Calculations on near-interfacial nitrogen vacancy in the SiO₂/GaN(11̄00) system (GaN side of interface 2, d = 0.6 Å, NN = 3 Ga + 1 Si) with HISS (remark: one site in one model; the defect moves or rebonds away from this site; includes a wider rearrangement of the stack; not converged with the cell's size; the same calculation in HSE06 missed its lab check) yield a transition level above valence band of GaN (+3/+1) of 1.68 eV.
Calculations on a Ga vacancy near the interface of Al2O3 on GaN(0001) (4.2 Å into the GaN from interface 2, the N face, (000-1), of GaN against Al2O3, at a site bonded to 4 N) with HSE06 hybrid DFT (remark: one site in one model; this method missed its lab check) yield a transition level above valence band of GaN (0/-1) of 1.43 eV, a transition level below conduction band of GaN (0/-1) of 1.78 eV, a transition level above valence band of amorphous Al2O3 (0/-1) of 2.91 eV, a transition level below conduction band of amorphous Al2O3 (0/-1) of 2.53 eV, a transition level above valence band of GaN (-1/-2) of 1.80 eV and a transition level below conduction band of GaN (-1/-2) of 1.41 eV.